Computed values

[r2SCAN molecular dynamics] rearranged form of amorphous SiO2 with F, one impact of a neutral 5 eV H atom, incident along the normal, on a line that passes 0.56 Å from F 1.4 Å below the top and 0.92 Å from Si 2.3 Å below the top, slab at 0 K (remark: not checked against measurements; one trajectory, not a mean; a learned potential made the glass): number of unhealed bond breaks in the slab = 0.00
[r2SCAN molecular dynamics] bare Mo(110), one impact of a neutral 25 eV Ar atom, incident along the normal, on a line that passes 1.56 Å from Mo at the top and 1.68 Å from Mo at the top, slab at 0 K (remark: not checked against measurements; one trajectory, not a mean): number of unhealed bond breaks in the slab = 0.00
[r2SCAN molecular dynamics] bare Pt(111) surface, one impact of a neutral 6.8 eV Xe atom, incident at 45° from the normal, on a line that passes 1.53 Å from Pt at the top and 1.54 Å from Pt at the top, slab at 0 K (remark: not checked against measurements; one trajectory, not a mean): number of unhealed bond breaks in the slab = 0.00
[r2SCAN molecular dynamics] bare W(100) surface, one impact of a neutral 15 eV He atom, incident along the normal, on a line that passes 1.65 Å from W at the top and 1.80 Å from W at the top, slab at 0 K (remark: not checked against measurements; one trajectory, not a mean): number of unhealed bond breaks in the slab = 0.00
[r2SCAN molecular dynamics] bare silicon (100) with p(2×2) dimer buckling, one impact of a neutral 15 eV Ar atom, incident along the normal, aimed at a point 0.1 Å from the highest Si atom, on a line that passes 0.10 Å from Si at the top and 1.82 Å from Si 1.4 Å below the top, slab at 0 K (remark: not checked against measurements; one trajectory, not a mean): number of the slab's bonds left broken (between the atoms that remain, after relaxing) = 1, number of new bonds in the slab (between the atoms that remain, after relaxing) = 4
[r2SCAN molecular dynamics] monolayer MoS2, one impact of a neutral 25 eV Xe atom, incident along the normal, on a line that passes 1.44 Å from S at the top and 1.89 Å from S at the top, slab at 0 K (remark: not checked against measurements; one trajectory, not a mean): number of unhealed bond breaks in the slab = 0.00
[PBEsol molecular dynamics] clean monoclinic HfO2(-111) surface, one impact of a neutral 25 eV Ar atom, incident along the normal, aimed at a point 0.1 Å from the highest Hf atom, on a line that passes 1.69 Å from O at the top and 0.10 Å from Hf 0.9 Å below the top, slab at 0 K (remark: not checked against measurements; one trajectory, not a mean): number of unhealed bond breaks in the slab = 0.00
[r2SCAN molecular dynamics] bare Cu(111) surface, one impact of a neutral 50 eV Ar atom, incident along the normal, aimed at a point 0.1 Å from the middle of the widest gap between the top atoms, on a line that passes 1.36 Å from Cu at the top and 1.47 Å from Cu at the top, slab at 0 K (remark: not checked against measurements; one trajectory, not a mean): number of unhealed bond breaks in the slab = 0.00